{"compound": "V3Se2", "space_group": "I4/mmm", "method": "HSE06", "electronic density of states near the Fermi level (within about 0.2 eV) [states/eV per atom]": 0.394}
{"compound": "LiAu2Si", "space_group": "Fm-3m", "method": "r2SCAN+rVV10", "electronic density of states near the Fermi level (within about 0.2 eV) [states/eV per atom]": 0.240, "Fermi velocity averaged over the Fermi surface [10⁵ m/s]": 10.72}
{"compound": "Ti2RuMoN4", "space_group": "P-6m2", "system": "on the lattice of Ti2NbMoN4", "method": "HSE12+SOC", "electronic density of states near the Fermi level (within about 0.2 eV) [states/eV per atom]": 0.391}
{"compound": "V2CSn MAX phase", "space_group": "P63/mmc", "method": "rVV10", "electronic density of states near the Fermi level (within about 0.2 eV) [states/eV per atom]": 0.754}
{"compound": "CuSn4", "space_group": "Ccce", "method": "r2SCAN", "electronic density of states near the Fermi level (within about 0.2 eV) [states/eV per atom]": 0.400}
{"compound": "NbW", "space_group": "Cmmm", "system": "at 7.5 GPa", "method": "HSE06", "electronic density of states near the Fermi level (within about 0.2 eV) [states/eV per atom]": 0.569, "Fermi velocity averaged over the Fermi surface [10⁵ m/s]": 8.099}
{"compound": "GeSc2Te", "space_group": "R-3m", "method": "rev-vdW-DF2", "electronic density of states near the Fermi level (within about 0.2 eV) [states/eV per atom]": 0.189, "Fermi velocity averaged over the Fermi surface [10⁵ m/s]": 5.656}
{"compound": "Cu2InSb2", "space_group": "P-3m1", "system": "lattice parameters set to Zn2InSb2 values", "method": "PBEsol", "electronic density of states near the Fermi level (within about 0.2 eV) [states/eV per atom]": 0.463, "orientationally averaged unscreened plasma frequency [eV]": 5.718, "ħω_p,ab [eV]": 5.918, "Drude ħω_p (c-axis component) [eV]": 5.294, "ρ0λ averaged over transport directions [10⁻¹⁶ Ω m²]": 12.99, "basal-plane ρλ [10⁻¹⁶ Ω m²]": 12.10}
{"compound": "SbTeY2", "space_group": "R-3m", "method": "LDA", "electronic density of states near the Fermi level (within about 0.2 eV) [states/eV per atom]": 0.384, "Fermi velocity averaged over the Fermi surface [10⁵ m/s]": 6.970}
{"compound": "NbSnTi2", "space_group": "Ama2", "method": "r2SCAN+SOC", "electronic density of states near the Fermi level (within about 0.2 eV) [states/eV per atom]": 1.462}
{"compound": "GeMg4Pd2Sn", "space_group": "P-6m2", "method": "PBEsol", "electronic density of states near the Fermi level (within about 0.2 eV) [states/eV per atom]": 0.248, "G_VRH [GPa]": 38.15, "aggregate Young's modulus Y (VRH) [GPa]": 98.89, "elastic stiffness constant C11 [GPa]": 159.6, "elastic stiffness constant C12 [GPa]": 93.70, "elastic stiffness constant C13 [GPa]": 26.43}
{"compound": "MoNbPt2Rh2Zn2", "space_group": "C222", "method": "r2SCAN", "electronic density of states near the Fermi level (within about 0.2 eV) [states/eV per atom]": 0.589}
{"compound": "CuRh2", "space_group": "I4/mmm", "method": "LDA", "electronic density of states near the Fermi level (within about 0.2 eV) [states/eV per atom]": 1.346, "Fermi velocity averaged over the Fermi surface [10⁵ m/s]": 3.347}
{"compound": "MoN", "space_group": "P6_3/mmc", "system": "at 1.5 GPa", "method": "PBEsol", "electronic density of states near the Fermi level (within about 0.2 eV) [states/eV per atom]": 0.378}
{"compound": "HfPd5", "space_group": "Cmmm", "method": "r2SCAN", "electronic density of states near the Fermi level (within about 0.2 eV) [states/eV per atom]": 0.344}
{"compound": "AgPtZn2", "space_group": "Pmmm", "method": "optB88-vdW", "electronic density of states near the Fermi level (within about 0.2 eV) [states/eV per atom]": 0.309, "Fermi velocity averaged over the Fermi surface [10⁵ m/s]": 9.554}
{"compound": "AuCu", "space_group": "P-6m2", "method": "AM05", "electronic density of states near the Fermi level (within about 0.2 eV) [states/eV per atom]": 0.312, "Fermi velocity averaged over the Fermi surface [10⁵ m/s]": 10.93}
{"compound": "CuLaSn", "space_group": "P6_3mc", "method": "r2SCAN", "remark": "doubtful: this method may have relaxed the cell to another structure than the given one", "electronic density of states near the Fermi level (within about 0.2 eV) [states/eV per atom]": 0.289, "G_VRH [GPa]": 43.29, "aggregate Young's modulus Y (VRH) [GPa]": 107.8, "elastic stiffness constant C11 [GPa]": 148.4, "elastic stiffness constant C12 [GPa]": 50.07, "elastic stiffness constant C13 [GPa]": 44.07}
{"compound": "Co3ZnC", "space_group": "Pm-3m", "method": "HSEsol", "electronic density of states near the Fermi level (within about 0.2 eV) [states/eV per atom]": 0.603, "spin polarization near the Fermi level [%]": -39.96, "largest on-site spin moment [μB]": 1.215}
{"compound": "RuPdNi2Si2", "space_group": "P4mm", "method": "WC", "electronic density of states near the Fermi level (within about 0.2 eV) [states/eV per atom]": 0.568}
{"compound": "CuInNSc2", "space_group": "P4/mmm", "method": "HSE06", "electronic density of states near the Fermi level (within about 0.2 eV) [states/eV per atom]": 0.326}
{"compound": "ordered Sr2Sb0.5As0.5", "space_group": "P4/mmm", "method": "r2SCAN", "electronic density of states near the Fermi level (within about 0.2 eV) [states/eV per atom]": 0.469, "orientationally averaged unscreened plasma frequency [eV]": 2.996, "ħω_p,ab [eV]": 2.958, "Drude ħω_p (c-axis component) [eV]": 3.071, "ρ0λ averaged over transport directions [10⁻¹⁶ Ω m²]": 29.58, "basal-plane ρλ [10⁻¹⁶ Ω m²]": 30.04}
{"compound": "Fe3GeNi4", "space_group": "P4/mmm", "system": "at 8 GPa", "method": "TASK", "electronic density of states near the Fermi level (within about 0.2 eV) [states/eV per atom]": 0.652, "spin polarization near the Fermi level [%]": -56.56, "largest on-site spin moment [μB]": 3.062}
{"compound": "AlMo4Ru3", "space_group": "P4/mmm", "method": "HSE06", "electronic density of states near the Fermi level (within about 0.2 eV) [states/eV per atom]": 0.704}
{"compound": "B2 LuZn", "method": "mBEEF", "electronic density of states near the Fermi level (within about 0.2 eV) [states/eV per atom]": 0.732, "Fermi velocity averaged over the Fermi surface [10⁵ m/s]": 4.750}
{"compound": "Ba2Au3Pb", "space_group": "Pmm2", "system": "on the lattice of Ba2Au3Ge", "method": "PBEsol", "electronic density of states near the Fermi level (within about 0.2 eV) [states/eV per atom]": 0.605}
{"compound": "Ag4Cu2Ni", "space_group": "I4/mmm", "method": "PBEsol", "electronic density of states near the Fermi level (within about 0.2 eV) [states/eV per atom]": 0.379, "G_VRH [GPa]": 40.31, "aggregate Young's modulus Y (VRH) [GPa]": 109.2, "elastic stiffness constant C11 [GPa]": 181.6, "elastic stiffness constant C12 [GPa]": 87.31, "elastic stiffness constant C13 [GPa]": 113.8}
{"compound": "La2Mg", "space_group": "I4/mmm", "method": "vdW-DF3-opt2", "electronic density of states near the Fermi level (within about 0.2 eV) [states/eV per atom]": 1.230, "Fermi velocity averaged over the Fermi surface [10⁵ m/s]": 3.323}
{"compound": "SSe2TeZr2", "space_group": "Cm", "system": "uniaxial [010] strain of -1.5%, laterally clamped", "method": "r2SCAN+D3(BJ)", "electronic density of states near the Fermi level (within about 0.2 eV) [states/eV per atom]": 0.080, "strain energy Es [meV/atom]": 2.076, "σ_uniaxial (tensile > 0) [GPa]": -1.583}
{"compound": "C54-Si2Ti", "system": "(100) biaxial strain, ε = +0.8%", "method": "HSE06", "electronic density of states near the Fermi level (within about 0.2 eV) [states/eV per atom]": 0.291}
{"compound": "Cu2CoSnS4", "space_group": "I-42m", "method": "AM05", "remark": "not the ground state", "electronic density of states near the Fermi level (within about 0.2 eV) [states/eV per atom]": 0.458, "spin polarization near the Fermi level [%]": -68.19, "largest on-site spin moment [μB]": 2.044}
{"compound": "CuO4Sr2", "space_group": "I4/mmm", "system": "at 4 GPa", "method": "PBEsol", "electronic density of states near the Fermi level (within about 0.2 eV) [states/eV per atom]": 0.523}